{"compound": "Y3Ag3Ga8", "space_group": "C2/m", "system": "Ti substituting for Y (17-fold site), 1 in 6", "method": "DFT (PBEsol)", "substitution energy [eV]": 2.03}
{"compound": "NaO4Pt3", "space_group": "Pm-3n", "system": "substitutional C on the O site, 1 in 16", "method": "MACE-MPA-0 (machine-learned potential)", "substitution energy [eV]": 2.27}
{"compound": "Pt7Cu", "space_group": "Fm-3m", "system": "Sb substituting for Pt (next to 2 Cu and 10 Pt), 1 in 28", "method": "HSE06 hybrid DFT", "remark": "doubtful", "substitution energy [eV]": -1.24}
{"compound": "Ir5La2Ni5", "space_group": "Pmmm", "system": "substitutional Co on the Ir site (next to 4 Ir and 4 Ni), 1 in 10", "method": "HSE06 hybrid DFT", "substitution energy [eV]": 1.59}
{"compound": "Al5MgPt", "space_group": "P4/mmm", "system": "substitutional Pb on the Al site (11-fold site), 1 in 20", "method": "PET-OMat-S (machine-learned potential)", "substitution energy [eV]": 1.34}
{"compound": "LuPdAl", "space_group": "P31m", "system": "Ni substituting for Pd (6-fold site), 1 in 9", "method": "r2SCAN meta-GGA", "substitution energy [eV]": 0.67}
{"compound": "S4Ti5", "space_group": "I4/m", "system": "substitutional N on the S site, 1 in 12", "method": "HSE06 hybrid DFT", "substitution energy [eV]": 1.10}
{"compound": "AgPd2Y4", "space_group": "R-3m", "system": "substitutional Cd on the Pd site, 1 in 8", "method": "r2SCAN meta-GGA", "substitution energy [eV]": 1.17}
{"compound": "In3IrRhTi3", "space_group": "P3", "system": "substitutional Co on the Rh site, 1 in 6", "method": "DFT (PBEsol)", "substitution energy [eV]": 0.89}
{"compound": "γ-gallium monoselenide", "space_group": "R3m", "system": "substitutional Ta on the Ga site (site 2 of 2), 1 in 14", "method": "vdW-DF-C09", "remark": "doubtful: it includes the strain energy of another functional's geometry", "substitution energy [eV]": 2.95}
{"compound": "As3BiGa4", "space_group": "C2", "system": "substitutional Zn on the Ga site (next to 2 As and 2 Bi), 1 in 24", "method": "r²SCAN+D4", "remark": "doubtful: it includes the strain energy of another functional's geometry", "substitution energy [eV]": 0.30}
{"compound": "CaScAu4Al2", "space_group": "R-3m", "system": "Si substituting for Al, 1 in 8", "method": "r2SCAN meta-GGA", "remark": "doubtful", "substitution energy [eV]": 0.79}
{"compound": "AsMoNi", "space_group": "P-62m", "system": "substitutional Ge on the As site (3-fold site), 1 in 9", "method": "r²SCAN+SOC", "remark": "doubtful: it includes the strain energy of another functional's geometry", "substitution energy [eV]": -0.09}
{"compound": "Ba2NbO6Tl", "space_group": "I4/m", "system": "substitutional In on the Tl site, 1 in 4", "method": "MACE-MPA-0 (machine-learned potential)", "substitution energy [eV]": -2.45}
{"compound": "high-pressure clinoenstatite (magnesium metasilicate)", "space_group": "C2/c", "system": "substitutional B on the Si site, 1 in 8", "method": "SOGGA", "remark": "doubtful: it includes the strain energy of another functional's geometry", "substitution energy [eV]": 3.73}
{"compound": "MnRu2W", "space_group": "Fm-3m", "system": "substitutional Nb on the W site, 1 in 8", "method": "PET-OMat-S (machine-learned potential)", "substitution energy [eV]": -0.79}
{"compound": "BeCdSe2", "space_group": "Pmc21", "system": "substitutional As on the Se site (site 1 of 2), 1 in 16", "method": "mBEEF", "remark": "doubtful: it includes the strain energy of another functional's geometry", "substitution energy [eV]": 2.29}
{"compound": "BaPPt2", "space_group": "I41/amd", "system": "substitutional S on the P site, 1 in 8", "method": "r²SCAN+D3(BJ)-ATM", "substitution energy [eV]": -0.28}
{"compound": "AgAlIn4Te8", "space_group": "P-42m", "system": "substitutional Bi on the Te site (next to 1 Ag and 2 In), 1 in 16", "method": "HSE06 hybrid DFT", "remark": "doubtful: it includes the strain energy of another functional's geometry", "substitution energy [eV]": 1.29}
{"compound": "CoNiSi", "space_group": "Pnma", "system": "substitutional Mg on the Si site, 1 in 8", "method": "HSE06 hybrid DFT", "remark": "doubtful: it includes the strain energy of another functional's geometry", "substitution energy [eV]": -3.71}
{"compound": "SrZn5", "space_group": "P6/mmm", "system": "substitutional In on the Zn site (6-fold site), 1 in 30", "method": "DFT (PBEsol)", "substitution energy [eV]": 0.26}
{"compound": "Nb2PdS6", "space_group": "C2/m", "system": "substitutional Te on the S site (site 2 of 3), 1 in 18", "method": "PET-OMat-S (machine-learned potential)", "remark": "doubtful: it includes the strain energy of another functional's geometry", "substitution energy [eV]": 0.66}
{"compound": "AgCl6InLi2", "space_group": "R3", "system": "substitutional Sn on the In site, 1 in 4", "method": "HSE06 hybrid DFT", "substitution energy [eV]": 1.48}
{"compound": "GaPt4Sr2Zn3", "space_group": "C222", "system": "substitutional Al on the Zn site (4-fold site), 1 in 9", "method": "PET-OMAD-S (machine-learned potential)", "substitution energy [eV]": -0.71}
{"compound": "4H-SnS2", "space_group": "P63mc", "system": "Zn substituting for Sn, 1 in 8", "method": "DFT-LDA", "remark": "doubtful: it includes the strain energy of another functional's geometry", "substitution energy [eV]": 2.04}
{"compound": "stannous sulfide (SnS)", "space_group": "P4/m", "system": "substitutional Sb on the S site (site 1 of 2), 1 in 16", "method": "rev-vdW-DF2", "remark": "doubtful: it includes the strain energy of another functional's geometry", "substitution energy [eV]": 1.69}
{"compound": "AcOPZn", "space_group": "P4/nmm", "system": "substitutional S on the P site, 1 in 8", "method": "BEEF-vdW", "remark": "doubtful", "substitution energy [eV]": -0.46}
{"compound": "ordered Hf1.5Zr0.5N", "space_group": "P-3m1", "system": "substitutional F on the N site (next to 6 Hf), 1 in 12", "method": "r²SCAN+rVV10", "substitution energy [eV]": 0.56}
{"compound": "ordered Mg0.625Cd0.375S", "space_group": "P-4", "system": "substitutional Cu on the Cd site (site 1 of 2), 1 in 6", "method": "DFT (PBEsol)", "substitution energy [eV]": 1.72}
{"compound": "α-trizinc divanadate", "system": "substitutional Hg on the Zn site (site 2 of 2), 1 in 6", "method": "rev-vdW-DF2", "remark": "doubtful: it includes the strain energy of another functional's geometry", "substitution energy [eV]": 3.09}
{"compound": "Sn2GeSi2", "space_group": "P1", "system": "Sb substituting for Sn (site 2 of 4), 1 in 12", "method": "r2SCAN meta-GGA", "remark": "doubtful", "substitution energy [eV]": 0.61}
{"compound": "CHf4N", "space_group": "I41md", "system": "substitutional B on the N site, 1 in 6", "method": "MACE-MPA-0 (machine-learned potential)", "substitution energy [eV]": 3.13}